r²SCAN+rVV10 gives the point defect Re_{Mn} in SrMnP in P4/nmm (1 in 8) (remark: doubtful) a DOS near E_F (about ±0.4 eV) of 0.461 states/eV per atom, a spin polarisation in the vicinity of the Fermi level of -35.72 %, a total spin magnetic moment of the cell of 16.7 Bohr magnetons and a highest spin moment of any atom of 3.575 Bohr magnetons. r2SCAN gives AuZn2Ga in P4/mmm a volume of 15.9 Å3/atom. HSE12s+SOC predicts that the (010) surface of LaNi2Al5 in Immm (14.0 Å film) (remark: doubtful: it includes the strain energy of another functional's geometry) has a surface energy γ of 1.70 J/m2. HSE06 predicts that the (100) surface of AcOBr in P4/nmm (10.7 Å film) has an ionization potential (IP) of 6.14 eV. SG4 predicts that A-site-ordered perovskite NaCu3V4O12 has a DOS near E_F (about ±0.4 eV) of 0.365 states/eV per atom. r²SCAN+SOC predicts that WGe2 in I4/mmm has a DOS near E_F (about ±0.4 eV) of 0.228 states/eV per atom. PBEsol gives NiTi in I4/mmm a magnetization M of 0.01 μB per atom. HISS gives a slab model of the (11-20) surface of La2Al2Se (about 9 Å thick (on the ordered crystal's own axes), with Lu for the outermost La) a calculated VBM–CBM gap of 0.00 eV. MACE-MPA-0 (machine-learned potential) gives CdSnO3 in R3c a K_0 of 147 GPa. Experiment gives CdSnO3 (phase not stated) a bulk modulus of 185 GPa. PET-OMat-S (machine-learned potential) predicts that the (110) surface of Co2Ge3O8 in C2/m (14.7 Å film) has a surface energy γ of 1.00 J/m2. r2SCAN gives the neutral point defect Pd_{i} in PdAgF4 in P2_1/c (24-atom cell) a maximum change in position of a host atom of 1.506 Å. HSE06 predicts that the neutral point defect Pb_{S} in Cs2Pb2STe2 in C2/m (28-atom cell, from the pure elements) (remark: doubtful: it includes the strain energy of another functional's geometry) has a formation energy E_f of 3.25 eV.